B3LYP-D4/C-PCM with no outer waters gives [Ni(C2H3N3)2(H2O)4]²⁺ in aqueous solution (octahedral, triplet, ligand bound by 2 ring N, protonated at ring N ×2; ligand, in any protonation state: 1,2,4-triazole) an internuclear distance between the most positively charged H and the O bonded to it of 0.971 angstrom, a zero-point energy correction of 586.5 kJ/mol and a nickel coordination number (CN) of 6.
B3LYP-D4/C-PCM with no outer waters predicts that aqueous [AlF4(H2O)2]⁻ (octahedral, singlet) has an internuclear distance between the most positively charged H and the O bonded to it of 0.971 angstrom, a zero-point energy correction of 152.6 kJ/mol and an aluminum coordination number (CN) of 6.
B3LYP-D4/C-PCM with no outer waters gives [Pt(NH3)2(H2O)2]²⁺ in aqueous solution (square planar, singlet) an internuclear distance between the most positively charged H and the O bonded to it of 0.975 angstrom, a zero-point energy correction of 343.3 kJ/mol and a platinum coordination number (CN) of 4.
B3LYP-D4/C-PCM with no outer waters gives [Pb(C4H4O6)(H2O)](aq) (distorted seesaw, singlet, ligand bound by 1 alcohol OH and 2 carboxyl O, protonated at alcohol O and coordinated alcohol O; ligand, in any protonation state: L-tartrate) an internuclear distance between the most positively charged H and the O bonded to it of 0.972 angstrom, a zero-point energy correction of 300.2 kJ/mol and a lead coordination number (CN) of 4.
B3LYP-D4/C-PCM with no outer waters gives [RuF2(H2O)4]⁺ in aqueous solution (octahedral, doublet) an internuclear distance between the most positively charged H and the O bonded to it of 0.973 angstrom, a zero-point energy correction of 278.3 kJ/mol and a ruthenium coordination number (CN) of 6.
B3LYP-D4/C-PCM with no outer waters predicts that [HfCl4(H2O)2](aq) (octahedral, singlet) has an internuclear distance between the most positively charged H and the O bonded to it of 0.972 angstrom, a zero-point energy correction of 137.0 kJ/mol and a hafnium coordination number (CN) of 6.
B3LYP-D4/C-PCM with no outer waters gives aqueous [TiF2(OH)3(H2O)]⁻ (distorted octahedral, singlet) an internuclear distance between the most positively charged H and the O bonded to it of 0.970 angstrom, a zero-point energy correction of 170.8 kJ/mol and a titanium coordination number (CN) of 6.
B3LYP-D4/C-PCM with no outer waters gives [As(C4H4O6)(OH)](aq) (trigonal pyramidal, singlet, ligand bound by 1 alcohol O and 1 carboxyl O, protonated at alcohol O and carboxyl O; ligand, in any protonation state: L-tartrate) an internuclear distance between the most positively charged H and the O bonded to it of 0.977 angstrom, a zero-point energy correction of 281.6 kJ/mol and an arsenic coordination number (CN) of 3.